Calculated properties

We ran r2SCAN meta-GGA on Zr4Ru7Ge6 (space group Im-3m) and found that its electric field gradient Vzz at Zr is 14.8 ×10²¹ V/m², its electric field gradient asymmetry η at the zirconium nucleus is 0.00, its Zr NQCC (absolute value) is 63.1 MHz, its Zr NQR frequency ν_NQR (highest line) is 18.9 MHz, its electric field gradient Vzz at Ge is -1.40 ×10²¹ V/m² and its electric field gradient asymmetry η at the germanium nucleus is 0.00.
When TlNdSe2 (space group R-3m) is calculated with r2SCAN+rVV10, the electric field gradient Vzz at Tl is -4.83 ×10²¹ V/m², the electric field gradient asymmetry η at the thallium nucleus is 0.00, the electric field gradient Vzz at Se is 2.21 ×10²¹ V/m² and the electric field gradient asymmetry η at the selenium nucleus is 0.00.
We ran r2SCAN meta-GGA on Pd3Cu2Ag (space group P4/mmm) and found that its electric field gradient Vzz at Cu is -0.89 ×10²¹ V/m², its electric field gradient asymmetry η at the copper nucleus is 0.00, its Cu NQCC (absolute value) is 4.73 MHz, its Cu NQR frequency ν_NQR (highest line) is 2.37 MHz, its electric field gradient Vzz at Ag is -1.50 ×10²¹ V/m² and its electric field gradient asymmetry η at the silver nucleus is 0.00.
We ran r2SCAN+rVV10 on Rb2AgBr3 (space group Pnma) and found that its electric field gradient Vzz at Ag is -0.60 ×10²¹ V/m² and its electric field gradient asymmetry η at the silver nucleus is 0.95.
When ZrTiSnO6 (space group P42nm) is calculated with r2SCAN meta-GGA, the electric field gradient Vzz at Zr is 7.70 ×10²¹ V/m², the electric field gradient asymmetry η at the zirconium nucleus is 0.16, the Zr NQCC (absolute value) is 32.8 MHz, the Zr NQR frequency ν_NQR (highest line) is 9.78 MHz, the electric field gradient Vzz at Ti is 2.01 ×10²¹ V/m² and the electric field gradient asymmetry η at the titanium nucleus is 0.88.
We ran r2SCAN+rVV10 on KYGeSe4 (space group P21) and found that its electric field gradient Vzz at Ge is -2.01 ×10²¹ V/m², its electric field gradient asymmetry η at the germanium nucleus is 0.96, its Ge NQCC (absolute value) is 9.54 MHz and its Ge NQR frequency ν_NQR (highest line) is 1.46 MHz.
When HfNiZn (space group P-62m) is calculated with r2SCAN meta-GGA, the electric field gradient Vzz at Hf is -8.05 ×10²¹ V/m², the electric field gradient asymmetry η at the hafnium nucleus is 0.72, the Hf NQCC (absolute value) is 656 MHz, the Hf NQR frequency ν_NQR (highest line) is 133 MHz, the electric field gradient Vzz at Zn is 1.16 ×10²¹ V/m² and the electric field gradient asymmetry η at the zinc nucleus is 0.77.
We ran r2SCAN meta-GGA on Ca2Ru3O8 (space group C2/m) and found that its electric field gradient Vzz at Ca is -2.39 ×10²¹ V/m², its electric field gradient asymmetry η at the calcium nucleus is 0.32, its Ca NQCC (absolute value) is 2.36 MHz and its Ca NQR frequency ν_NQR (highest line) is 0.501 MHz.
When Zr2RhAl3 (space group P6_3/mmc) is calculated with r2SCAN meta-GGA, the electric field gradient Vzz at Zr is 2.52 ×10²¹ V/m², the electric field gradient asymmetry η at the zirconium nucleus is 0.00, the Zr NQCC (absolute value) is 10.7 MHz, the Zr NQR frequency ν_NQR (highest line) is 3.22 MHz, the electric field gradient Vzz at Rh is 3.00 ×10²¹ V/m² and the electric field gradient asymmetry η at the rhodium nucleus is 0.00.
When TlVCl2F (space group P4/mmm) is calculated with r2SCAN+U, the electric field gradient Vzz at Cl is 7.72 ×10²¹ V/m², the electric field gradient asymmetry η at the chlorine nucleus is 0.32, the Cl NQCC (absolute value) is 15.2 MHz, the Cl NQR frequency ν_NQR (highest line) is 7.76 MHz, the electric field gradient Vzz at F is 9.16 ×10²¹ V/m² and the electric field gradient asymmetry η at the fluorine nucleus is 0.00.
When Cu2CdSiSeS3 (space group Cm) is calculated with r2SCAN meta-GGA, the electric field gradient Vzz at Cu is 1.47 ×10²¹ V/m², the electric field gradient asymmetry η at the copper nucleus is 0.30, the Cu NQCC (absolute value) is 7.83 MHz, the Cu NQR frequency ν_NQR (highest line) is 3.97 MHz, the electric field gradient Vzz at Cd is 7.58 ×10²¹ V/m² and the electric field gradient asymmetry η at the cadmium nucleus is 0.11.
We ran r2SCAN+U on Li2MnSiO4 (space group Pc) and found that its electric field gradient Vzz at Mn is -2.24 ×10²¹ V/m², its electric field gradient asymmetry η at the manganese nucleus is 0.07, its Mn NQCC (absolute value) is 17.8 MHz, its Mn NQR frequency ν_NQR (highest line) is 5.35 MHz, its electric field gradient Vzz at Si is -0.37 ×10²¹ V/m² and its electric field gradient asymmetry η at the silicon nucleus is 0.70.
When CaNi4O8 (space group R-3m) is calculated with r2SCAN+U, the electric field gradient Vzz at Ca is -6.59 ×10²¹ V/m², the electric field gradient asymmetry η at the calcium nucleus is 0.00, the Ca NQCC (absolute value) is 6.50 MHz and the Ca NQR frequency ν_NQR (highest line) is 1.39 MHz.
When Rh2Cu5 (space group C2/c) is calculated with r2SCAN meta-GGA, the electric field gradient Vzz at Rh is 3.33 ×10²¹ V/m² and the electric field gradient asymmetry η at the rhodium nucleus is 0.56.
We ran r2SCAN meta-GGA on Zr2CuZn3 (space group P63/mmc) and found that its electric field gradient Vzz at Zr is 2.92 ×10²¹ V/m², its electric field gradient asymmetry η at the zirconium nucleus is 0.00, its Zr NQCC (absolute value) is 12.4 MHz, its Zr NQR frequency ν_NQR (highest line) is 3.73 MHz, its electric field gradient Vzz at Cu is 1.74 ×10²¹ V/m² and its electric field gradient asymmetry η at the copper nucleus is 0.00.
We ran r2SCAN meta-GGA on AgZnPS4 (space group I-4) and found that its electric field gradient Vzz at Ag is 2.82 ×10²¹ V/m², its electric field gradient asymmetry η at the silver nucleus is 0.00, its electric field gradient Vzz at Zn is 0.175 ×10²¹ V/m², its electric field gradient asymmetry η at the zinc nucleus is 0.00, its Zn NQCC (absolute value) is 0.516 MHz and its Zn NQR frequency ν_NQR (highest line) is 0.155 MHz.
When Mn4BiSb3 (space group Pmm2) is calculated with r2SCAN meta-GGA, the electric field gradient Vzz at Bi is 10.8 ×10²¹ V/m², the electric field gradient asymmetry η at the bismuth nucleus is 0.07, the Bi NQCC (absolute value) is 111 MHz and the Bi NQR frequency ν_NQR (highest line) is 18.4 MHz.
We ran r2SCAN meta-GGA on PtBe5 (space group F-43m) and found that its electric field gradient Vzz at Pt is 0.00 ×10²¹ V/m².
When CuAg2In4 (space group C2/m) is calculated with r2SCAN meta-GGA, the electric field gradient Vzz at Cu is -1.95 ×10²¹ V/m², the electric field gradient asymmetry η at the copper nucleus is 0.24, the Cu NQCC (absolute value) is 10.4 MHz, the Cu NQR frequency ν_NQR (highest line) is 5.23 MHz, the electric field gradient Vzz at Ag is -2.88 ×10²¹ V/m² and the electric field gradient asymmetry η at the silver nucleus is 0.82.
When Pd6Ga2Sb (space group P-62m) is calculated with r2SCAN meta-GGA, the electric field gradient Vzz at Ga is 7.85 ×10²¹ V/m², the electric field gradient asymmetry η at the gallium nucleus is 0.00, the Ga NQCC (absolute value) is 32.5 MHz, the Ga NQR frequency ν_NQR (highest line) is 16.2 MHz, the electric field gradient Vzz at Sb is 10.8 ×10²¹ V/m² and the electric field gradient asymmetry η at the antimony nucleus is 0.00.
We ran r2SCAN meta-GGA on MgAg2Al (space group P4/mmm) and found that its electric field gradient Vzz at Mg is 0.29 ×10²¹ V/m², its electric field gradient asymmetry η at the magnesium nucleus is 0.00, its Mg NQCC (absolute value) is 1.39 MHz, its Mg NQR frequency ν_NQR (highest line) is 0.417 MHz, its electric field gradient Vzz at Ag is -0.04 ×10²¹ V/m² and its electric field gradient Vzz at Al is -0.43 ×10²¹ V/m².
When Mg2Au2Zn (space group P4/mbm) is calculated with r2SCAN meta-GGA, the electric field gradient Vzz at Mg is 1.31 ×10²¹ V/m², the electric field gradient asymmetry η at the magnesium nucleus is 0.37, the Mg NQCC (absolute value) is 6.32 MHz, the Mg NQR frequency ν_NQR (highest line) is 1.85 MHz, the electric field gradient Vzz at Zn is 8.12 ×10²¹ V/m² and the electric field gradient asymmetry η at the zinc nucleus is 0.00.
We ran r2SCAN meta-GGA on Ti3Rh12Sn (space group P4/mmm) and found that its electric field gradient Vzz at Sn is 3.06 ×10²¹ V/m² and its electric field gradient asymmetry η at the tin nucleus is 0.00.
When SrCaGa (space group C2/m) is calculated with r2SCAN meta-GGA, the electric field gradient Vzz at Sr is -1.99 ×10²¹ V/m², the electric field gradient asymmetry η at the strontium nucleus is 0.98, the Sr NQCC (absolute value) is 14.6 MHz, the Sr NQR frequency ν_NQR (highest line) is 2.24 MHz, the electric field gradient Vzz at Ca is 1.25 ×10²¹ V/m² and the electric field gradient asymmetry η at the calcium nucleus is 0.10.
We ran r2SCAN meta-GGA on MgGaF5 (space group P2_12_12_1) and found that its electric field gradient Vzz at Mg is -0.49 ×10²¹ V/m², its electric field gradient asymmetry η at the magnesium nucleus is 0.17, its Mg NQCC (absolute value) is 2.35 MHz, its Mg NQR frequency ν_NQR (highest line) is 0.701 MHz, its electric field gradient Vzz at Ga is -3.20 ×10²¹ V/m² and its electric field gradient asymmetry η at the gallium nucleus is 0.95.
We ran r2SCAN+rVV10 on KTlSiTe2S (space group C2/m) and found that its electric field gradient Vzz at K is 1.16 ×10²¹ V/m², its electric field gradient asymmetry η at the potassium nucleus is 0.61, its K NQCC (absolute value) is 1.69 MHz, its K NQR frequency ν_NQR (highest line) is 0.897 MHz, its electric field gradient Vzz at Tl is 5.72 ×10²¹ V/m² and its electric field gradient asymmetry η at the thallium nucleus is 0.98.
When Ba2Au2Bi (space group Immm) is calculated with r2SCAN+rVV10, the electric field gradient Vzz at Ba is 5.17 ×10²¹ V/m², the electric field gradient asymmetry η at the barium nucleus is 0.68, the Ba NQCC (absolute value) is 29.5 MHz, the Ba NQR frequency ν_NQR (highest line) is 15.8 MHz, the electric field gradient Vzz at Bi is -58.1 ×10²¹ V/m² and the electric field gradient asymmetry η at the bismuth nucleus is 0.36.
We ran r2SCAN meta-GGA on Mg2Pd3Ag (space group P-3m1) and found that its electric field gradient Vzz at Mg is 0.26 ×10²¹ V/m², its electric field gradient asymmetry η at the magnesium nucleus is 0.00, its Mg NQCC (absolute value) is 1.25 MHz, its Mg NQR frequency ν_NQR (highest line) is 0.375 MHz, its electric field gradient Vzz at Ag is -1.95 ×10²¹ V/m² and its electric field gradient asymmetry η at the silver nucleus is 0.00.
We ran r2SCAN+U+rVV10 on K4Ti4OI12 (space group Cm) and found that its electric field gradient Vzz at O is -3.45 ×10²¹ V/m², its electric field gradient asymmetry η at the oxygen nucleus is 0.10, its O NQCC (absolute value) is 2.13 MHz and its O NQR frequency ν_NQR (highest line) is 0.639 MHz.
When WRh3Ga2 (space group P4/mmm) is calculated with r2SCAN meta-GGA, the electric field gradient Vzz at W is 7.99 ×10²¹ V/m², the electric field gradient asymmetry η at the tungsten nucleus is 0.00, the electric field gradient Vzz at Ga is -1.85 ×10²¹ V/m², the electric field gradient asymmetry η at the gallium nucleus is 0.00, the Ga NQCC (absolute value) is 7.67 MHz and the Ga NQR frequency ν_NQR (highest line) is 3.83 MHz.
We ran r2SCAN+rVV10 on CsPb2InBr8 (space group P-1) and found that its electric field gradient Vzz at Cs is -3.68 ×10²¹ V/m², its electric field gradient asymmetry η at the cesium nucleus is 0.77, its Cs NQCC (absolute value) is 0.305 MHz, its Cs NQR frequency ν_NQR (highest line) is 0.061 MHz, its electric field gradient Vzz at Pb is -10.3 ×10²¹ V/m² and its electric field gradient asymmetry η at the lead nucleus is 0.62.
When YCo4Sn2Ge4 (space group I-42m) is calculated with r2SCAN meta-GGA, the electric field gradient Vzz at Sn is 26.1 ×10²¹ V/m², the electric field gradient asymmetry η at the tin nucleus is 0.00, the electric field gradient Vzz at Ge is -15.6 ×10²¹ V/m², the electric field gradient asymmetry η at the germanium nucleus is 0.27, the Ge NQCC (absolute value) is 74.1 MHz and the Ge NQR frequency ν_NQR (highest line) is 12.3 MHz.